SrO3 [Aea2]; DFT-PBEsol; polycrystalline shear wave velocity: 2.119 km s⁻¹; Debye temperature (elastic): 294.8 K
AlScIn2N4 [P2/m]; DFT-PBEsol; polycrystalline shear wave velocity: 4.216 km s⁻¹; Debye temperature (elastic): 623.1 K
Cu2CrAlO4 [C2/m]; DFT (r2SCAN); polycrystalline shear wave velocity: 3.658 km s⁻¹; Debye temperature (elastic): 560.1 K
Sn2Ge3S2Te3 [Cm]; DFT-PBEsol; polycrystalline shear wave velocity: 1.983 km s⁻¹; Debye temperature (elastic): 223.9 K
Gd3RbNa2S6 [C2/m]; hybrid DFT (HSE06); polycrystalline shear wave velocity: 2.478 km s⁻¹; Debye temperature (elastic): 278.7 K
Hg3Zn3Se3STe2 [Cm]; Stillinger-Weber (force field); polycrystalline shear wave velocity: 1.856 km s⁻¹; Debye temperature (elastic): 207.4 K
ordered Zr0.5Ti0.5Zn5 [C2/m]; HISS; polycrystalline shear wave velocity: 2.762 km s⁻¹; Debye temperature (elastic): 367.2 K
BaCa8As2P4 [P1]; MACE-MPA-0 (machine-learned potential); polycrystalline shear wave velocity: 2.739 km s⁻¹; Debye temperature (elastic): 296.6 K